First-principles data

- PbSn2ZnS4 (Cm): r²SCAN+SOC ΔHf -0.58 eV per atom
- InBPAs (Pmm2): GGA-PBEsol ΔHf 0.13 eV per atom
- TaSi2C3 (P63mc): LDA ΔHf 0.00 eV per atom
- Sc₂Ni₂Zn (Immm): optB88-vdW (remark: doubtful: it includes the strain energy of another functional's geometry) ΔHf -0.55 eV per atom